First-principles data

## AuSe4S2Cl2 (space group P-1)
r2SCAN+rVV10 results
field gradient Vzz (Au): 22.1 ×10²¹ V/m²
field gradient's asymmetry (Au): 0.11
quadrupole coupling size (Au): 292 MHz
highest NQR line (Au): 146 MHz

## Rb6CuF12 (space group R-3)
r2SCAN results
distance to the conduction bottom of the other spin: 1.46 eV

## Al7BN8 (space group Cm), vanadium incorporated on the aluminum sublattice, 4b (0.34 0.24 0.17), allowed μi giving the lowest defect E_form
r2SCAN with HSE06 band edges results
formation energy with Fermi level in mid gap: 1.26 eV

## cesium cobalt chloride Cs3Co2Cl8 (space group R-3m)
HSE06 results
sizes of the largest moments within atomic spheres (Co): 3.00 μB
sizes of the largest moments within atomic spheres (Cl): 0.18 μB